Relaxed structures from a DFT study of an ordered monolayer of the carboxylic acid C7H6O2 (R-COOH → RCOO* + ½ H2, R = phenyl) on bare Re(0001)

They can include metastable forms, forms that only their symmetry keeps from distorting, and reference structures, such as a clean host or a free molecule. Many lattices were held, and may come from another functional. Learned potentials proposed many of the starting structures, and made any amorphous part.

A slab (14 C, 10 H, 4 O and 24 Re atoms), relaxed in rev-vdW-DF2 with the first 12 atoms held:
52
Lattice="-4.1273 -7.1486 0 4.1273 -2.3829 0 0 0 30" pbc="T T F"
Re 0 -7.943 1
Re -1.376 -5.56 1
Re 1.376 -5.56 1
Re 0 -3.177 1
Re 2.751 -3.177 1
Re 1.376 -0.794 1
Re -2.751 -6.354 3.226
Re 0 -6.354 3.226
Re -1.376 -3.971 3.226
Re 1.376 -3.972 3.226
Re 0 -1.589 3.226
Re 2.752 -1.589 3.226
Re -2.76 -7.928 5.498
Re 1.349 -5.552 5.541
Re -1.396 -5.542 5.541
Re 2.735 -3.178 5.497
Re 0.002 -7.926 5.553
Re -0.015 -3.189 5.552
Re -0.036 -1.561 7.573
Re 2.708 -1.571 7.575
Re -2.782 -6.362 7.69
Re -0.005 -6.372 7.701
Re -1.363 -3.961 7.704
Re 1.371 -3.944 7.69
O 0.011 -6.674 9.814
O -3.107 -6.316 9.781
O -1.086 -3.821 9.817
O 1.173 -3.687 9.779
C 0.445 -7.729 10.399
C 0.047 -3.668 10.399
C 0.265 -7.866 11.861
H -3.052 -7.485 11.938
C 0.082 -3.427 11.858
H 2.221 -3.117 11.916
H -0.619 -5.917 12.075
H -2.045 -3.647 12.09
C -3.458 -6.655 12.52
C 1.302 -3.174 12.505
C -0.272 -6.804 12.602
C -1.101 -3.487 12.608
C -3.549 -6.734 13.907
C 1.333 -3.026 13.889
C -0.345 -6.883 13.99
C -1.061 -3.357 13.993
H -3.22 -7.643 14.413
H 2.286 -2.838 14.385
C 0.09 -8.036 14.647
H -0.75 -6.041 14.555
H 2.139 -5.803 14.565
C 0.158 -3.135 14.638
H 0.04 -8.098 15.738
H 0.193 -3.035 15.727

A slab (14 C, 10 H, 4 O and 24 Re atoms), relaxed in rev-vdW-DF2 with the first 12 atoms held:
52
Lattice="-6.8788 2.3829 0 -2.7515 -4.7658 0 0 0 30" pbc="T T F"
Re -5.503 -3.177 1
Re -2.752 -3.177 1
Re -6.879 -0.794 1
Re -4.127 -0.794 1
Re -1.376 -0.794 1
Re -5.503 1.589 1
Re -4.127 -3.971 3.226
Re -8.255 -1.589 3.226
Re -5.503 -1.589 3.226
Re -2.752 -1.589 3.226
Re -6.879 0.794 3.226
Re -4.127 0.794 3.226
Re -5.494 -3.166 5.532
Re -2.717 -3.181 5.525
Re -4.114 -0.788 5.507
Re -1.343 -0.799 5.519
Re -5.476 1.593 5.522
Re -6.857 -0.795 5.574
Re -4.097 -3.984 7.579
Re -2.75 -1.572 7.578
Re -8.253 -1.562 7.703
Re -5.459 -1.616 7.698
Re -6.861 0.793 7.686
Re -4.106 0.8 7.682
O -5.426 -1.944 9.824
O -8.297 -1.235 9.841
O -7.147 0.719 9.766
O -3.875 0.897 9.778
C -6.034 -2.918 10.402
C -7.843 -0.163 10.386
H -0.902 -0.142 11.549
C -8.136 0.13 11.805
C -6.07 -2.96 11.882
H -5.026 0.495 11.895
H -4.373 -1.653 12.149
H -8.606 -1.897 12.327
C -1.149 -0.931 12.262
C -4.316 1.048 12.515
C -5.164 -2.216 12.649
C -8.495 -0.883 12.7
C -1.362 -0.645 13.606
H -1.304 0.385 13.95
C -4.433 1.07 13.902
C -5.272 -2.22 14.04
C -1.783 -2.98 14.052
H -5.248 0.524 14.383
C -1.654 -1.669 14.51
H -4.55 -1.659 14.636
C -6.289 -2.944 14.667
H -8.894 -1.404 14.751
H -1.796 -1.437 15.569
H -6.382 -2.923 15.756

A slab (14 C, 10 H, 4 O and 24 Re atoms), relaxed in rev-vdW-DF2 with the first 12 atoms held:
52
Lattice="-4.1273 -7.1486 0 4.1273 -2.3829 0 0 0 30" pbc="T T F"
Re 0 -7.943 1
Re -1.376 -5.56 1
Re 1.376 -5.56 1
Re 0 -3.177 1
Re 2.751 -3.177 1
Re 1.376 -0.794 1
Re -2.751 -6.354 3.226
Re 0 -6.354 3.226
Re -1.376 -3.971 3.226
Re 1.376 -3.972 3.226
Re 0 -1.589 3.226
Re 2.752 -1.589 3.226
Re -0.021 -7.928 5.54
Re -1.364 -5.563 5.515
Re 1.36 -5.536 5.514
Re -0.004 -3.146 5.52
Re 1.368 -0.801 5.516
Re 2.732 -3.167 5.563
Re -2.778 -6.338 7.566
Re -1.384 -3.983 7.564
Re -1.379 -8.704 7.697
Re -0.02 -6.346 7.707
Re 1.382 -3.985 7.703
Re -0.002 -1.592 7.701
O -1.219 -8.5 9.844
O -0.388 -6.389 9.801
O 1.641 -4.122 9.784
O -0.222 -1.724 9.802
C -0.912 -7.393 10.409
C 2.769 -4.217 10.388
H -1.864 -5.189 11.685
C 2.747 -4.477 11.844
C -1.168 -7.234 11.86
H 0.616 -4.779 11.884
H 0.753 -1.875 12.077
H -0.512 -9.229 12.327
C -1.656 -6.02 12.366
C 1.525 -4.724 12.486
C -0.195 -2.043 12.592
C -0.906 -8.298 12.73
C -1.895 -5.893 13.733
C 1.485 -4.877 13.869
C -0.246 -2.181 13.978
C -1.106 -8.15 14.101
H -2.303 -4.96 14.118
H 0.528 -5.061 14.362
C -1.612 -6.949 14.603
C 2.66 -4.779 14.619
H 0.677 -2.124 14.556
H -0.863 -8.979 14.77
H -1.788 -6.833 15.676
H 2.624 -4.885 15.708

A slab (14 C, 10 H, 4 O and 28 Re atoms), relaxed in rev-vdW-DF2 with the first 14 atoms held:
56
Lattice="-6.8788 -7.1486 0 4.1273 -2.3829 0 0 0 30" pbc="T T F"
Re -2.752 -7.943 1
Re -4.127 -5.56 1
Re -1.376 -5.56 1
Re -2.752 -3.177 1
Re 0 -3.177 1
Re 2.751 -3.177 1
Re 1.376 -0.794 1
Re -5.503 -6.354 3.226
Re -2.751 -6.354 3.226
Re 0 -6.354 3.226
Re -1.376 -3.971 3.226
Re 1.376 -3.971 3.226
Re 0 -1.589 3.226
Re 2.752 -1.589 3.226
Re -2.786 -7.946 5.516
Re -4.148 -5.539 5.515
Re -1.388 -5.542 5.533
Re -0.025 -3.17 5.512
Re 1.348 -0.803 5.533
Re -2.771 -3.192 5.559
Re 2.749 -3.161 5.56
Re -2.75 -6.379 7.58
Re -5.483 -6.35 7.58
Re 1.329 -3.95 7.566
Re -4.128 -8.716 7.716
Re -0.024 -6.37 7.717
Re -1.402 -3.958 7.715
Re -0.029 -1.58 7.713
O 0.205 -6.456 9.819
O -1.663 -3.971 9.825
O 2.942 -1.723 9.821
O -0.149 -1.351 9.82
C -2.788 -4.121 10.422
C 3.538 -2.69 10.422
C -2.79 -4.37 11.88
C 3.725 -2.588 11.885
H -3.861 -7.696 11.999
H -0.786 -7.157 11.968
H 0.389 -2.197 12.049
H -0.669 -4.076 12.068
C -3.986 -4.697 12.541
C -3.481 -8.551 12.564
C -1.594 -4.282 12.607
C 0.097 -1.303 12.601
C -3.334 -8.484 13.947
C -3.98 -4.907 13.918
C -1.598 -4.473 13.986
C 0.224 -1.235 13.986
H -4.914 -5.159 14.425
H -3.596 -7.562 14.469
H -0.663 -4.404 14.546
H 0.611 -2.095 14.538
C -2.792 -4.781 14.644
C 4.006 -2.446 14.662
H -2.793 -4.937 15.727
H 4.105 -2.392 15.749

A slab (14 C, 10 H, 4 O and 28 Re atoms), relaxed in rev-vdW-DF2 with the first 14 atoms held:
56
Lattice="-6.8788 2.3829 0 -5.503 -4.7658 0 0 0 30" pbc="T T F"
Re -8.255 -3.177 1
Re -5.503 -3.177 1
Re -9.63 -0.794 1
Re -6.879 -0.794 1
Re -4.127 -0.794 1
Re -1.376 -0.794 1
Re -5.503 1.589 1
Re -6.879 -3.972 3.226
Re -11.006 -1.589 3.226
Re -8.255 -1.589 3.226
Re -5.503 -1.589 3.226
Re -2.752 -1.589 3.226
Re -6.879 0.794 3.226
Re -4.127 0.794 3.226
Re -5.516 -3.163 5.55
Re -9.612 -0.804 5.51
Re -6.872 -0.807 5.532
Re -4.127 -0.791 5.52
Re -1.371 -0.788 5.495
Re -5.48 1.581 5.518
Re -8.248 -3.177 5.593
Re -10.998 -1.581 7.562
Re -2.743 -1.569 7.585
Re -6.861 0.773 7.58
Re -6.848 -4.017 7.694
Re -8.264 -1.562 7.707
Re -5.48 -1.605 7.721
Re -4.139 0.812 7.725
O -6.566 -3.932 9.789
O -5.415 -1.981 9.826
O -8.48 -1.68 9.798
O -4.175 1.164 9.841
C -5.958 -2.987 10.413
C -9.157 -2.581 10.419
C -5.887 -3.087 11.886
C -9.329 -2.405 11.876
H -8.007 -0.701 11.957
H -1.702 -0.029 11.963
H -4.536 -1.422 12.086
H -5.209 0.72 12.065
C -8.635 -1.379 12.54
C -6.625 -4.08 12.553
C -5.126 -2.168 12.623
C -4.651 1.491 12.602
C -6.635 -4.121 13.943
C -8.732 -1.259 13.922
C -5.133 -2.222 14.014
C -4.75 1.623 13.985
H -8.173 -0.474 14.439
H -1.727 -0.112 14.46
H -5.401 0.95 14.549
C -9.533 -2.145 14.648
H -4.534 -1.509 14.587
C -5.897 -3.186 14.676
H -9.609 -2.049 15.734
H -5.911 -3.217 15.769

A slab (14 C, 10 H, 4 O and 28 Re atoms), relaxed in rev-vdW-DF2 with the first 14 atoms held:
56
Lattice="-6.8788 -7.1486 0 4.1273 -2.3829 0 0 0 30" pbc="T T F"
Re -2.752 -7.943 1
Re -4.127 -5.56 1
Re -1.376 -5.56 1
Re -2.752 -3.177 1
Re 0 -3.177 1
Re 2.751 -3.177 1
Re 1.376 -0.794 1
Re -5.503 -6.354 3.226
Re -2.751 -6.354 3.226
Re 0 -6.354 3.226
Re -1.376 -3.971 3.226
Re 1.376 -3.971 3.226
Re 0 -1.589 3.226
Re 2.752 -1.589 3.226
Re -5.516 -7.929 5.525
Re -4.153 -5.554 5.523
Re -1.385 -5.546 5.523
Re -0.011 -3.177 5.519
Re 2.719 -3.164 5.527
Re -2.77 -7.962 5.565
Re -2.764 -3.163 5.568
Re -2.748 -6.351 7.565
Re 0 -6.361 7.642
Re -0.019 -1.593 7.574
Re -5.514 -6.35 7.715
Re -1.417 -3.97 7.667
Re 1.339 -3.944 7.709
Re 2.736 -1.583 7.719
O -2.673 -4.104 9.552
O -3.877 -8.679 9.822
O -5.742 -6.173 9.825
O 1.331 -4.244 9.851
C -2.725 -3.04 10.322
C -2.749 -8.601 10.427
H -2.112 -5.342 11.585
C -2.686 -3.265 11.776
C -2.757 -8.546 11.906
H 1.998 -1.705 12.03
H -4.761 -5.808 12.062
H 0.859 -3.628 12.249
C -2.339 -4.531 12.281
C -3.962 -8.718 12.603
C -5.693 -5.943 12.615
C 1.15 -4.596 12.659
C -2.27 -4.731 13.657
C -3.971 -8.695 13.995
C -1.584 -8.29 14.007
H -1.986 -5.711 14.043
C 1.213 -4.808 14.034
C -2.554 -3.679 14.534
H 1.965 -1.67 14.533
H -4.781 -5.737 14.553
C -2.783 -8.484 14.701
H 0.973 -3.993 14.72
H -2.5 -3.841 15.614
H -2.793 -8.461 15.793

A slab (14 C, 10 H, 4 O and 28 Re atoms), relaxed in rev-vdW-DF2 with the first 14 atoms held:
56
Lattice="-6.8788 -7.1486 0 4.1273 -2.3829 0 0 0 30" pbc="T T F"
Re -2.752 -7.943 1
Re -4.127 -5.56 1
Re -1.376 -5.56 1
Re -2.752 -3.177 1
Re 0 -3.177 1
Re 2.751 -3.177 1
Re 1.376 -0.794 1
Re -5.503 -6.354 3.226
Re -2.751 -6.354 3.226
Re 0 -6.354 3.226
Re -1.376 -3.971 3.226
Re 1.376 -3.971 3.226
Re 0 -1.589 3.226
Re 2.752 -1.589 3.226
Re -5.507 -7.929 5.542
Re -2.772 -7.927 5.545
Re -1.403 -5.553 5.498
Re -2.781 -3.176 5.543
Re -0.004 -3.172 5.508
Re -4.159 -5.561 5.555
Re 2.745 -3.163 5.563
Re -1.391 -3.963 7.629
Re -0.012 -1.586 7.616
Re -2.767 -6.355 7.677
Re -5.488 -6.345 7.697
Re -0.031 -6.31 7.654
Re 1.343 -3.928 7.656
Re 2.739 -1.588 7.686
C 2.755 -3.388 9.538
C -2.702 -3.193 9.606
H -0.39 -1.631 9.573
O 0.22 -6.126 9.721
O -1.603 -3.934 9.68
O -2.951 -6.316 9.774
O -5.199 -6.155 9.799
C 1.561 -4.145 9.956
H -2.987 -8.749 10.122
C 2.916 -2.088 10.171
C -4.053 -6.056 10.371
C 0.714 -3.664 10.979
C 2.037 -1.675 11.174
H -0.08 -4.327 11.316
C 0.945 -2.444 11.588
H -4.613 -7.917 11.728
H -1.893 -5.287 11.713
C -4.001 -5.668 11.803
H -1.983 -8.353 12.16
C -2.776 -5.263 12.353
H 0.319 -2.112 12.421
C -5.156 -5.668 12.599
C -2.715 -4.839 13.678
C -5.081 -5.283 13.936
H -1.759 -4.515 14.1
C -3.864 -4.856 14.475
H -1.854 -7.673 14.553
H -3.811 -4.538 15.519

A slab (14 C, 10 H, 4 O and 32 Re atoms), relaxed in rev-vdW-DF2 with the first 16 atoms held:
60
Lattice="-8.2545 4.7658 0 -2.7515 -4.7658 0 0 0 30" pbc="T T F"
Re -2.751 -3.177 1
Re -6.879 -0.794 1
Re -4.127 -0.794 1
Re -1.376 -0.794 1
Re -8.255 1.589 1
Re -5.503 1.589 1
Re -2.751 1.589 1
Re -6.879 3.972 1
Re -5.503 -1.589 3.226
Re -2.752 -1.589 3.226
Re -9.63 0.794 3.226
Re -6.879 0.794 3.226
Re -4.127 0.794 3.226
Re -1.376 0.794 3.226
Re -8.255 3.177 3.226
Re -5.503 3.177 3.226
Re -2.77 -3.183 5.527
Re -6.883 -0.8 5.514
Re -4.141 -0.793 5.513
Re -1.372 -0.787 5.513
Re -8.263 1.601 5.513
Re -5.507 1.608 5.527
Re -5.487 -3.159 5.565
Re -6.887 3.949 5.567
Re -2.727 -1.56 7.584
Re -9.638 0.815 7.586
Re -6.892 0.759 7.584
Re -4.149 0.791 7.585
Re -4.13 -3.955 7.715
Re -5.493 -1.572 7.72
Re -8.264 3.161 7.72
Re -5.519 3.171 7.717
O -4.202 -3.718 9.823
O -5.339 -1.761 9.829
O -8.025 3.12 9.829
O -5.762 3.106 9.826
C -4.688 -2.693 10.424
C -6.894 3.015 10.426
C -4.456 -2.569 11.879
C -6.89 2.741 11.879
H -5.124 -0.515 11.965
H -9.002 2.282 11.95
H -7.526 -1.651 12.08
H -0.962 0.18 12.066
C -4.729 -1.358 12.537
C -8.077 2.36 12.528
C -3.929 -3.656 12.596
C -5.69 2.827 12.603
C -4.477 -1.241 13.903
C -8.059 2.072 13.891
C -3.692 -3.536 13.963
C -5.682 2.55 13.968
H -4.679 -0.295 14.409
H -8.981 1.764 14.389
H -3.291 -4.389 14.517
H -4.746 2.629 14.528
C -3.963 -2.329 14.617
C -6.864 2.17 14.613
H -3.77 -2.234 15.689
H -6.855 1.946 15.682

A slab (32 Re atoms), relaxed in rev-vdW-DF2 with the first 16 atoms held:
32
Lattice="-8.2545 4.7658 0 -2.7515 -4.7658 0 0 0 30" pbc="T T F"
Re -2.752 -3.177 1
Re -6.879 -0.794 1
Re -4.127 -0.794 1
Re -1.376 -0.794 1
Re -8.255 1.589 1
Re -5.503 1.589 1
Re -2.752 1.589 1
Re -6.879 3.971 1
Re -5.503 -1.589 3.226
Re -2.751 -1.589 3.226
Re -9.63 0.794 3.226
Re -6.879 0.794 3.226
Re -4.127 0.794 3.226
Re -1.376 0.794 3.226
Re -8.254 3.177 3.226
Re -5.503 3.177 3.226
Re -2.753 -3.177 5.538
Re -6.881 -0.794 5.537
Re -4.129 -0.795 5.537
Re -1.378 -0.794 5.538
Re -8.257 1.589 5.537
Re -5.505 1.588 5.538
Re -2.753 1.589 5.537
Re -6.881 3.972 5.538
Re -5.507 -1.589 7.642
Re -2.756 -1.589 7.642
Re -9.635 0.795 7.642
Re -6.883 0.794 7.643
Re -4.132 0.795 7.642
Re -1.381 0.793 7.643
Re -8.258 3.177 7.642
Re -5.508 3.178 7.642

A slab (14 C, 10 H, 4 O and 32 Re atoms), relaxed in rev-vdW-DF2 with the first 16 atoms held:
60
Lattice="-6.8788 2.3829 0 -1.3757 -7.1486 0 0 0 30" pbc="T T F"
Re -4.127 -5.56 1
Re -1.376 -5.56 1
Re -5.503 -3.177 1
Re -2.751 -3.177 1
Re -6.879 -0.794 1
Re -4.127 -0.794 1
Re -1.376 -0.794 1
Re -5.503 1.589 1
Re -2.751 -6.354 3.226
Re -6.879 -3.971 3.226
Re -4.127 -3.971 3.226
Re -1.376 -3.971 3.226
Re -5.503 -1.589 3.226
Re -2.752 -1.589 3.226
Re -6.879 0.794 3.226
Re -4.127 0.794 3.226
Re -1.365 -5.558 5.513
Re -4.1 -5.541 5.516
Re -5.472 -3.168 5.518
Re -6.86 -0.779 5.509
Re -4.09 -0.79 5.521
Re -5.497 1.591 5.526
Re -2.746 -3.159 5.568
Re -1.344 -0.781 5.575
Re -1.345 -3.975 7.595
Re -6.828 -3.943 7.589
Re -5.514 -1.558 7.591
Re -4.099 0.807 7.592
Re -2.713 -6.344 7.707
Re -4.122 -3.973 7.718
Re -2.773 -1.584 7.706
Re -6.844 0.801 7.726
O -2.521 -6.513 9.81
O -4.004 -3.775 9.819
O -3.009 -1.744 9.826
O -6.899 1.053 9.83
C -3.628 -2.701 10.417
C -0.532 -0.311 10.42
C -3.97 -2.554 11.848
H -2.527 -5.34 11.942
H -5.01 -4.447 11.942
C -0.393 -0.209 11.889
H -3.059 -0.606 12.018
H -6.48 0.176 12.117
C -2.155 -6.175 12.54
C -4.699 -3.561 12.503
C -3.596 -1.395 12.545
C -6.785 1.089 12.635
C -5.025 -3.417 13.849
C -2.074 -6.084 13.927
C -3.913 -1.263 13.895
C -6.717 1.182 14.024
H -2.377 -5.161 14.428
H -5.604 -4.195 14.351
H -3.602 -0.366 14.436
C -4.623 -2.274 14.55
H -6.355 0.33 14.603
C -0.236 -0.027 14.671
H -4.873 -2.17 15.609
H -0.186 0.038 15.761

A slab (14 C, 10 H, 4 O and 32 Re atoms), relaxed in rev-vdW-DF2 with the first 16 atoms held:
60
Lattice="-5.503 -9.5315 0 4.1273 -2.3829 0 0 0 30" pbc="T T F"
Re -1.376 -10.326 1
Re -2.752 -7.943 1
Re 0 -7.943 1
Re -1.376 -5.56 1
Re 1.376 -5.56 1
Re 0 -3.177 1
Re 2.752 -3.177 1
Re 1.376 -0.794 1
Re -4.127 -8.737 3.226
Re -1.376 -8.737 3.226
Re -2.751 -6.354 3.226
Re 0 -6.354 3.226
Re -1.376 -3.971 3.226
Re 1.376 -3.971 3.226
Re 0 -1.589 3.226
Re 2.752 -1.589 3.226
Re -1.399 -10.326 5.527
Re -2.785 -7.942 5.519
Re -0.017 -7.914 5.519
Re -1.387 -5.54 5.527
Re -0.023 -3.173 5.503
Re 2.736 -3.16 5.502
Re -4.129 -10.303 5.574
Re 1.356 -5.57 5.574
Re -1.357 -8.741 7.586
Re -2.739 -6.368 7.587
Re 1.329 -3.944 7.588
Re -0.047 -1.561 7.587
Re -4.121 -8.706 7.737
Re -0.024 -6.375 7.735
Re -1.385 -3.937 7.708
Re 2.718 -1.599 7.707
O -3.923 -8.926 9.835
O 0.263 -6.439 9.832
O -1.618 -3.793 9.819
O 2.476 -1.471 9.816
C -3.433 -9.952 10.432
C 1.395 -6.353 10.432
C -3.317 -9.919 11.906
C 1.417 -6.483 11.905
H -3.736 -7.804 12.043
H -0.623 -7.184 12.019
H -0.662 -3.435 12.075
H 2.64 -2.494 12.055
C -3.491 -8.711 12.601
C 0.28 -6.946 12.586
C -1.543 -3.782 12.62
C 2.494 -1.564 12.61
C -3.349 -8.682 13.986
C 0.316 -7.099 13.971
C -1.521 -3.92 14.006
C 2.616 -1.531 13.997
H -3.48 -7.738 14.521
H -0.569 -7.467 14.495
H 2.857 -2.448 14.541
H -0.612 -3.674 14.56
C -3.052 -9.856 14.686
C 1.476 -6.775 14.682
H -2.945 -9.832 15.774
H 1.501 -6.893 15.768

A slab (14 C, 10 H, 4 O and 32 Re atoms), relaxed in rev-vdW-DF2 with the first 16 atoms held:
60
Lattice="-5.503 -9.5315 0 4.1273 -2.3829 0 0 0 30" pbc="T T F"
Re -1.376 -10.326 1
Re -2.752 -7.943 1
Re 0 -7.943 1
Re -1.376 -5.56 1
Re 1.376 -5.56 1
Re 0 -3.177 1
Re 2.752 -3.177 1
Re 1.376 -0.794 1
Re -4.127 -8.737 3.226
Re -1.376 -8.737 3.226
Re -2.751 -6.354 3.226
Re 0 -6.354 3.226
Re -1.376 -3.971 3.226
Re 1.376 -3.971 3.226
Re 0 -1.589 3.226
Re 2.752 -1.589 3.226
Re -1.407 -10.325 5.547
Re -2.759 -7.94 5.511
Re -1.379 -5.551 5.519
Re 1.354 -5.543 5.528
Re 2.717 -3.161 5.529
Re 1.344 -0.787 5.529
Re -0.012 -7.924 5.561
Re -0.001 -3.153 5.553
Re -4.132 -8.736 7.64
Re -2.764 -6.352 7.597
Re -1.397 -3.958 7.581
Re -2.751 -11.091 7.68
Re -1.402 -8.696 7.66
Re -0.02 -6.325 7.694
Re 1.362 -3.967 7.702
Re -0.024 -1.605 7.691
C 0.059 -8.143 9.498
H -3.108 -6.406 9.555
C -1.289 -10.332 9.672
O -4.311 -8.677 9.709
O -2.472 -10.914 9.774
O 1.218 -3.792 9.819
O 0.106 -1.825 9.775
C -1.146 -8.875 9.964
C 0.263 -6.798 10.034
H 1.278 -6.382 10.048
C 0.752 -2.74 10.395
C -1.974 -8.283 10.943
C -0.677 -6.235 10.913
H -0.488 -5.231 11.302
H -2.774 -8.895 11.361
C -1.765 -6.98 11.387
H 0.29 -0.526 11.81
C 0.939 -2.578 11.853
H -2.431 -6.55 12.14
H 1.67 -4.585 12.162
C 0.658 -1.336 12.445
C 1.413 -3.638 12.64
C 0.852 -1.162 13.813
C 1.573 -3.466 14.014
H -4.867 -9.726 14.272
H 1.939 -4.294 14.625
C 1.299 -2.228 14.601
H 1.436 -2.092 15.676
